diamond cubic Si (Fd-3m), interstitial Sc, charge 0, spin 3/2, about Td symmetry, nucleus: Si with 4 Si at 2.34 to 2.45 Å and 1 Sc at 2.79 Å, 2.79 Å from the atom with the most spin, mean of 6 alike by HSE06 (remark: the ground state is unsure; sensitive to the k-mesh; the isotropic part lacks core polarization) => isotropic HFCC of ²⁹Si 1.26 MHz, ²⁹Si anisotropic HFCC A<sub>aniso</sub> (A∥ = A<sub>iso</sub> + 2A_aniso) -2.53 MHz
4H-SiC, (H<sub>i</sub>–As<sub>Si</sub>) defect complex, 4H polytype, charge +1, spin 1/2, on the quasi-cubic site of Si, about Cs symmetry, nucleus: Si with 4 C at 1.87 to 1.88 Å and 1 H at 2.10 Å, 3.23 Å from the atom with the most spin, mean of 2 alike by PBEsol on HSE06 geometries (remark: this charge is never the stable one; the isotropic part lacks core polarization) => isotropic HFCC of ²⁹Si -34.0 MHz, ²⁹Si anisotropic HFCC A<sub>aniso</sub> (A∥ = A<sub>iso</sub> + 2A_aniso) -1.14 MHz